1. amorphous Sb₀.₄Te₀.₁₂Se₀.₄₈: r2SCAN with HSE06's shift (remark: a learned potential made the glass) optical constant n at 1550 nm 3.587
2. amorphous Co₀.₃₉Fe₀.₃₅Nb₀.₁₂Si₀.₁₄: DFT (r2SCAN) (remark: a learned potential made the glass) mass density ρm 7.850 g/cm³, average coordination number Z 12.6, average nearest-neighbor bond length 2.598 angstrom, formation energy -0.0549 eV/atom
3. amorphous Si₀.₈K₀.₂O₁.₇: r2SCAN+rVV10 (remark: a learned potential made the glass) mass density ρm 2.300 g/cm³, elastic modulus (E) 56.1 GPa, average cation coordination number 4.63, average nearest-neighbor bond length 2.021 angstrom, formation energy -2.91 eV/atom
4. amorphous Zr₀.₅Ti₀.₃₃Si₀.₁₇O₂: DFT (r2SCAN) (remark: a learned potential made the glass) static dielectric constant 19.0
5. amorphous Ge₀.₁₈As₀.₂₆Se₀.₅₆: r2SCAN with HSE06's shift (remark: a learned potential made the glass; this method failed a lab check: Tauc gap, between like materials) computed Tauc gap energy ET 1.43 eV
6. amorphous Ge₀.₁₈Si₀.₁₄As₀.₂₇S₀.₄₁: hybrid DFT (HSE06) (remark: a learned potential made the glass) computed electronic gap not counting tail states 2.21 eV
7. amorphous Ge₀.₁₅Te₀.₅₁S₀.₃₄: r2SCAN+rVV10 (remark: a learned potential made the glass) mass density ρm 4.483 g/cm³, elastic modulus (E) 18.5 GPa, average coordination number Z 2.40, average nearest-neighbor bond length 2.507 angstrom, formation energy -0.0551 eV/atom
8. amorphous Sb₀.₄₁Te₀.₅₉: r2SCAN+rVV10 (remark: a learned potential made the glass) mass density ρm 5.854 g/cm³, elastic modulus (E) 20.2 GPa, average coordination number Z 2.60, average nearest-neighbor bond length 2.888 angstrom, formation energy 0.00858 eV/atom